Simulation summary

| Compound | Case | Method | Remark | Dopant site energy relative to the mid-film position (negative = more stable) [eV per Al] |
|---|---|---|---|---|
| free-standing (-111) slab of monoclinic (P21/c) HfO2 with 6 cation layers | with 2 H2O taken up on each face, doped with 1 Al for Hf and 1 interstitial H per 44 Å² cell, dopants in the second cation layer | LDA on r2SCAN+rVV10 geometries | the same calculation in r2SCAN+rVV10 missed its lab check | -0.177 |